Calculated properties

Li2HgSiS3Se (Cm) (ordered, space group Cm, 50% unlike pairs) was studied in HSE, where its E_rel (reference: Cm ordering, 67% unlike pairs) equals 11.50 meV atom⁻¹. Within HSE, Ag2HgSiSeTe3 (P1) (remark: doubtful: it includes the strain energy of another functional's geometry) is found to have an E_rel (reference: Cm ordering, 67% unlike pairs) of 61.91 meV atom⁻¹.